Simulation summary

r2SCAN+rVV10 predicts that LiHgBr3 [Cmc21, no. 36] has a field gradient Vzz (Li) of -0.029 ×10²¹ V/m², a quadrupole coupling size (Li) of 0.028 MHz, a highest NQR line (Li) of 0.015 MHz, a field gradient Vzz (Hg) of -22.7 ×10²¹ V/m² and a field gradient's asymmetry (Hg) of 0.07.
r2SCAN gives Fe4Rh15Ir [P4/mmm, no. 123] a field gradient Vzz (Ir) of -2.95 ×10²¹ V/m², a field gradient's asymmetry (Ir) of 0.00, a quadrupole coupling size (Ir) of 58.3 MHz and a highest NQR line (Ir) of 29.1 MHz.
r2SCAN predicts that V3Au2 [I4/mmm, no. 139] has a field gradient Vzz (Au) of -11.7 ×10²¹ V/m², a field gradient's asymmetry (Au) of 0.01, a quadrupole coupling size (Au) of 155 MHz and a highest NQR line (Au) of 77.4 MHz.
r2SCAN+rVV10 predicts that AgAu2GaTe4 [I-42m] has a field gradient Vzz (Au) of -2.01 ×10²¹ V/m², a field gradient's asymmetry (Au) of 0.00, a quadrupole coupling size (Au) of 26.5 MHz and a highest NQR line (Au) of 13.3 MHz.
r2SCAN gives Y3IrPtAgIn3 [P-6, no. 174] a field gradient Vzz (Ir) of 41.6 ×10²¹ V/m², a field gradient's asymmetry (Ir) of 0.00, a quadrupole coupling size (Ir) of 822 MHz and a highest NQR line (Ir) of 411 MHz.
r2SCAN gives Ti3Nb3Au2 [R32, no. 155] a field gradient Vzz (Au) of -1.23 ×10²¹ V/m², a field gradient's asymmetry (Au) of 0.00, a quadrupole coupling size (Au) of 16.3 MHz and a highest NQR line (Au) of 8.14 MHz.
r2SCAN predicts that BaF [I-43m, no. 217] has a field gradient Vzz (Ba) of -18.7 ×10²¹ V/m², a field gradient's asymmetry (Ba) of 0.07, a quadrupole coupling size (Ba) of 107 MHz, a highest NQR line (Ba) of 53.5 MHz, a field gradient Vzz (F) of -0.69 ×10²¹ V/m² and a field gradient's asymmetry (F) of 0.09.
r2SCAN gives Y2MgIr2 [Immm, no. 71] a field gradient Vzz (Ir) of -31.2 ×10²¹ V/m², a field gradient's asymmetry (Ir) of 0.29, a quadrupole coupling size (Ir) of 615 MHz and a highest NQR line (Ir) of 312 MHz.
r2SCAN gives Ca2PtCu3Ga4 [P-4m2, no. 115] a field gradient Vzz (Pt) of -3.06 ×10²¹ V/m² and a field gradient's asymmetry (Pt) of 0.00.
r2SCAN gives Mg3PdPt2 [P4/mmm, no. 123] a field gradient Vzz (Pt) of 16.9 ×10²¹ V/m² and a field gradient's asymmetry (Pt) of 0.00.
r2SCAN+rVV10 predicts that AgIrBr4 [C2/m, no. 12] has a field gradient Vzz (Ir) of -16.0 ×10²¹ V/m², a field gradient's asymmetry (Ir) of 0.33, a quadrupole coupling size (Ir) of 315 MHz and a highest NQR line (Ir) of 161 MHz.
r2SCAN predicts that Mg3Ag2Au2 [C2/m, no. 12] has a field gradient Vzz (Au) of -4.96 ×10²¹ V/m², a field gradient's asymmetry (Au) of 0.20, a quadrupole coupling size (Au) of 65.5 MHz and a highest NQR line (Au) of 33.0 MHz.
r2SCAN predicts that KCoAu3(CN)6 [P312, no. 149] has a field gradient Vzz (C) of -5.87 ×10²¹ V/m².
r2SCAN predicts that La2NiIrB2N2 [P-4m2, no. 115] has a field gradient Vzz (B) of -1.22 ×10²¹ V/m², a quadrupole coupling size (B) of 1.20 MHz, a highest NQR line (B) of 0.619 MHz and a field gradient's asymmetry (N) of 0.46.
r2SCAN predicts that Na2RuOsO6 [P21/c, no. 14] has a field gradient Vzz (Os) of 3.51 ×10²¹ V/m², a field gradient's asymmetry (Os) of 0.55, a quadrupole coupling size (Os) of 72.9 MHz and a highest NQR line (Os) of 38.2 MHz.
r2SCAN predicts that LiCm2OsO6 [P21/c, no. 14] has a field gradient Vzz (Os) of 3.32 ×10²¹ V/m² and a field gradient's asymmetry (Os) of 0.47.